We ran rev-vdW-DF2 on the CH2CN* → CHCN* + H* step on the (001) face of Al/Cu-terminated η2-CuAl, indexed with b < c < a (remark: not checked against measurements) and found that its reaction energy (each species adsorbed separately) is 0.31 eV. We ran rev-vdW-DF2 on Ni(CH2CHCH2)2 on Al/Ni-terminated NiAl(110) in the presence of preadsorbed CH3CH(CH2)CH3 (2.1 × 10¹⁴ cm⁻²) (0.94 nm² cell) and found that its net Bader charge on the adsorbate is -1.18 e, its work function change on adsorption is -0.79 eV and its highest harmonic wavenumber of the adsorbate is 3124 cm-1. When F on O's site next to Hf on Al's site in theta-Al2O3 [C2/m] (in its lowest form at each charge) is calculated with DFT-HSE06 (remark: not checked against measurements), the lowest principal value of the elastic dipole (positive if it expands the crystal) (charge -2, Fermi level at the valence band top) is 16.3 eV, the middle principal value of the elastic dipole (positive if it expands the crystal) (charge -2, Fermi level at the valence band top) is 24.1 eV and the highest principal value of the elastic dipole (positive if it expands the crystal) (charge -2, Fermi level at the valence band top) is 25.4 eV. When a Si vacancy near the interface of SiO2 on 4H-SiC(1-100) (1.9 Å into the 4H-SiC from interface 1, at a site bonded to 4 C) is calculated with DFT-HSE06 (remark: one site in one model; the defect moves or rebonds away from this site; its rebonding leaves an atom further out short of a bond; this method missed its lab check), the vertical level above valence band of 4H-SiC (charge +2 to +1) is 1.50 eV, the relaxation energy after the vertical transition (charge +2 to +1) is 0.41 eV, the vertical level above valence band of 4H-SiC (charge +1 to +2) is 0.64 eV, the relaxation energy after the vertical transition (charge +1 to +2) is 0.45 eV and the mass-weighted displacement ΔQ between the charge states (+2/+1) is 1.0 amu^½ Å.